Simulation summary

When InP (F-43m) (under uniaxial compression along [100], all other stress components relaxed) is calculated with PBEsol, the true compressive stress at 12% compression is 4.75 GPa, the true compressive stress at 14% compression is 5.17 GPa, the true compressive stress at 16% compression is 5.48 GPa, the true compressive stress at 18% compression is 5.73 GPa, the true compressive stress at 20% compression is 5.81 GPa and the true compressive stress at 22% compression is 5.82 GPa.

We ran PBE0-D3(BJ)//ωB97X-D3(BJ) on the gas-phase ion-pair formation e⁻ + MoCp(NH2) → MoCp⁺ + NH2⁻ + e⁻ (remark: not checked against measurements) and found that its E$_{th}$ (thermochemical, 0 K) is 9.42 eV.

We ran PBE0-D3(BJ)//ωB97X-D3(BJ) on H⁻ formation from gaseous CH$_{3}$CHF by electron-induced ion-pair dissociation, leaving CH$_{3}$CF⁺ (parent molecule: 1-fluoroethyl radical) (remark: not checked against measurements) and found that its E$_{th}$ (thermochemical, 0 K) is 12.03 eV.

When the gas-phase silylation Pt(CH3)2(CO)2 + SiH4 → Pt(SiH3)(CH3)(CO)2 + CH4 is calculated with transition-state theory with Eckart tunneling on CCSD(T)//ωB97X-D3(BJ) (remark: not checked against measurements; its basis overbinds saddles with such heavy atoms, so the barrier is probably too low), the base-10 logarithm of the limiting high-pressure rate constant k$_{∞}$ in cm³ molecule⁻¹ s⁻¹ at 100 °C is -26.6, the base-10 logarithm of the limiting high-pressure rate constant k$_{∞}$ in cm³ molecule⁻¹ s⁻¹ at 200 °C is -23.9, the base-10 logarithm of the limiting high-pressure rate constant k$_{∞}$ in cm³ molecule⁻¹ s⁻¹ at 300 °C is -22.0 and the base-10 logarithm of the limiting high-pressure rate constant k$_{∞}$ in cm³ molecule⁻¹ s⁻¹ at 400 °C is -20.7.

We ran r2SCAN-D4//ωB97X-D3(BJ) on the gas-phase dissociation Nb(vinyl)Cl4 → NbCl4 + C2H3 (remark: not checked against measurements) and found that its bond strength (BDE, 0 K) is 2.00 eV.

We ran PBEsol ΔSCF on r2SCAN+rVV10 geometries on an F atom (bonded to W, and to Si of the surface; F-W 2.25 Å, F-surface Si 1.68 Å) of intact adsorbed WF6 on bare NiSi(010), in the setting Pnma, whose b is the shortest axis (coverage 0.89 per nm²) (remark: not checked against measurements; the thin slab distorts; the surface is metastable, as it has a lower form; partly dissociated, with a bond stretched by over 18%; at best metastable, as a reacted form is lower) and found that its F 1s binding energy shift relative to F bonded to W in gas-phase WF$_{6}$ (work function of the adsorbate-free surface added) is -2.58 eV.

We ran r2SCAN+rVV10 on the reaction HBr(g) → HBr(surface, split or whole) on HBr-adsorbed anatase TiO$_{2}$(101) (0.9 HBr/nm², initially bare) (cell area 1.16 nm²) (remark: not checked against measurements) and found that its ΔE$_{r}$ averaged over coverage from 0 to this value is -1.14 eV.

When the etch step (*Si)2Si(OH)2 + H2O(g) → (*Si)Si(OH)3 + *SiH (H2O breaking the Si-Si back bond; once the site has reacted with 1 H2O) on Si(111), with one H on each top Si atom (1.15 nm² cell) is calculated with transition-state theory on HSE06-D3(BJ)//r2SCAN+rVV10 with a ωB97M-V cluster correction (remark: r2SCAN+rVV10 missed its lab check on barriers), the log10 of the rate of passage through the TS in s⁻¹ per free site from the gas-phase reactant at 1 Torr and 25 °C is -14.1, the log10 of the rate of passage through the TS in s⁻¹ per free site from the gas-phase reactant at 1 Torr and 250 °C is -7.6, the log10 of the rate of passage through the TS in s⁻¹ per free site from the gas-phase reactant at 1 Torr and 600 °C is -4.0, the log10 of the rate constant in s⁻¹ for passage from the adsorbed state through the TS at 25 °C is -10.1, the log10 of the rate constant in s⁻¹ for passage from the adsorbed state through the TS at 250 °C is -1.0 and the log10 of the rate constant in s⁻¹ for passage from the adsorbed state through the TS at 600 °C is 3.9.

When the reaction Ru(cod)(CO)3(g) + 2 CH3CH(CH3)OH(g) → Ru(s) + 2 CH3C(CH2)OH(g) + 4 C2H4(g) + 3 CO(g) (cod: 1,5-cyclooctadiene) is calculated with RPBE//rev-vdW-DF2 (remark: this method missed its lab check, putting depositions too far uphill), the electronic contribution to the reaction energy is 4.67 eV, the ΔG at 200 °C with each gas at 1 bar is -0.60 eV, the ΔG at 300 °C with each gas at 1 bar is -1.59 eV and the ΔG at 400 °C with each gas at 1 bar is -2.56 eV.

When PF$_{2}$O* → PF$_{2}$* + O* on Ir(111) is calculated with RPBE//rev-vdW-DF2, the E$_{TS}$ − E$_{IS}$, with the adsorbed reactant as initial state is 1.95 eV.

When the surface reaction HCl* + O* → OH* + Cl* on the Al-terminated RuAl(100) surface is calculated with r2SCAN+rVV10//rev-vdW-DF2 (remark: not checked against measurements), the ΔE$_{rxn}$ (species adsorbed separately) is -2.02 eV.

When migration of the helium interstitial in zinc-blende SiGe (an ordered alloy, path: the lowest for long-range travel, charge 0) is calculated with HSE06 (remark: not checked against measurements), the migration energy barrier is 0.70 eV.

We ran r2SCAN+rVV10 on a Ge dangling bond (backed by three Ge) near the interface of GeO2 on Ge(001) (0.9 Å into the Ge from interface 1, total charge 0, reaction: Ge-H + HF → Ge-F + H2) (remark: one path at one site in one model; not checked against measurements) and found that its E$_{a}$ (forward) is 1.71 eV, its energy of the transition state relative to the final state is 1.40 eV and its ΔE = E$_{final}$ − E$_{initial}$ is 0.30 eV.

When SiMe3(NEt2) adsorbed on bare β-Mo2N(001) (coverage 0.69 per nm², intact) is calculated with r2SCAN+rVV10 (remark: this method missed its lab check; the surface is metastable, as it has a lower form), the binding energy to the surface (negative if bound) is -1.39 eV.

When benzaldehyde adsorbed on amorphous SiO2 with 4.1 Si-CH3 per nm² (coverage 0.69 per nm², reacted: C8H9O (with CH3 from the surface, on Si)) is calculated with HSE06-D3//r2SCAN+rVV10 (remark: not checked against measurements; one small patch, and a learned potential made the glass; other products may be lower), the reactive adsorption energy from the gas (negative if exothermic) is -1.97 eV.

We ran r2SCAN-D4//ωB97X-D3(BJ) on the dissociative (e,2e) reaction of gas-phase FeO(OH) leading to neutral Fe(OH) and the O⁺ ion (remark: not checked against measurements; a ground state's spin is unsure) and found that its E$_{th}$ (thermochemical, 0 K) is 18.68 eV.

When F⁻ formation from gaseous NbFCl by electron-induced ion-pair dissociation, leaving NbCl⁺ is calculated with PBE0-D3(BJ)//ωB97X-D3(BJ) (remark: not checked against measurements), the E$_{th}$ (thermochemical, 0 K) is 10.32 eV.

We ran ωB97X-D3(BJ) on the gas-phase protolysis SiBr4 + HCl → SiBr3Cl + HBr and found that its r(Si–Cl) for the bond formed in the first product is 2.02 Å, its Mayer bond order of the first product's new silicon–chlorine bond is 1.26, its Si Hirshfeld charge (first product) is 0.28 e, its H–Br internuclear separation for the new bond in the second-listed product is 1.42 Å and its Mayer bond order of the new H-Br bond in the second product is 0.99.

We ran ωB97M-V/SMD//B3LYP-D4 with 12 explicit outer waters on [TiO(OH)$_{4}$]²⁻(aq) (square pyramidal, singlet) and found that its mean sum of IAO partial charges on the outer water molecules is -0.72 e.

We ran DD-PBE0 on a peroxide defect formed by hole self-trapping (charge state +2) in amorphous In-Ga-Zn-O (In:Ga:Zn = 3:1:2) (within a few Å of an O site at E$_{V}$, initial d(O–Zn) = 1.86, 1.92, 1.96 Å) (remark: a learned potential made the glass; not checked against measurements, and a related check on crystals missed; one site in one model) and found that its E$_{CBM}$ - E(2+/0) is 1.60 eV and its E(2+/0) - E$_{VBM}$ is 1.42 eV.

We ran r2SCAN on Zr migration by the interstitial mechanism in CuAu-I ordered InGaAs2 (P-4m2) (an ordered alloy, path: the lowest for long-range travel within one plane, charge +2) (remark: not checked against measurements) and found that its migration energy barrier is 1.08 eV, its migration volume (positive if pressure raises the barrier) is -7.9 Å3, its ∂E$_{m}$/∂ε$_{biax}$ in the (001) plane, tensile strain positive is 51 meV/%, its lower limit over orientations of the change in hopping barrier per unit tensile strain, uniaxially stressed along [100] of the tetragonal cell is 18 meV/% and its max. dE_m/dε over orientations (uniaxial stress ∥ [100], tetragonal cell, tensile ε > 0) is 32 meV/%.

We ran RPBE//rev-vdW-DF2 on the reaction SiH3SiHSiH3* → SiH3SiH* + SiH3* on Si-terminated tetragonal MoSi2(112) (remark: the saddle is mainly another motion than the bond's breaking) and found that its E$_{TS}$ − E$_{IS}$, with the adsorbed reactant as initial state is 0.69 eV.

When an In atom (bonded to 5 O at 2.07 to 2.29 Å) (the higher in coupling of 2 such) in amorphous In-Ga-O with In:Ga = 3:1 (quenched sample no. 2, free of defects) is calculated with r2SCAN with semicore states (remark: such values missed their lab check, which had only other elements; a learned potential made the glass), the ¹¹⁵In nuclear quadrupole coupling constant (C_Q) is 243 MHz.

When an In atom (bonded to 6 O; to 5 O without the defect; 3.36 Å from the defect) at an O vacancy (charge 0; the missing O was bonded to 1 In and 2 Ga; nearest metals In at 1.7 Å, Ga at 1.8 Å, Ga at 2.5 Å, Ga at 3.3 Å and In at 3.4 Å) in amorphous In-Ga oxide (In:Ga = 2:1) is calculated with r2SCAN (remark: such values missed their lab check, which had only other elements; a learned potential made the glass; includes a lasting rearrangement of the glass), the ¹¹⁵In nuclear quadrupole coupling constant (C_Q) is -239 MHz and the quadrupolar asymmetry parameter η$_{Q}$ is 0.76.